Simulation summary

tetragonal ZnScO in I4/mmm, tetragonal / r2SCAN / net magnetic moment μ: 0.00 μ_B/atom